r2SCAN+rVV10 predicts that cubic germanium(100) covered by cotunnite-type barium hydride (001), coincidence cell 3 has a minimum interfacial distance of 1.62 Å and an interface dipole (ID) of -2.20 eV.

r2SCAN+rVV10 with HSE06 band edges gives the rhombohedral KNdS₂(101̄4)/monoclinic gallium oxide (100) heterojunction (remark: 4f levels left out) a valence band offset E_v(film) − E_v(substrate) of 2.03 eV and a conduction band offset E_c(film) − E_c(substrate) of 0.934 eV.